Simulation summary

crystal  space group  system  functional  result
Bi8Ge3O18  P1  (100) surface  r2SCAN  surface energy γ 0.29 J/m2
AgO4Ru2  Pnma  -  r2SCAN  magnetic moment 0.00 μ_B/atom
OsSTe  Pbca  -  r2SCAN+rVV10  heat of formation -0.26 eV per atom
Al2CmN3  Cmc21  -  HSE06  calculated energy band gap 2.36 eV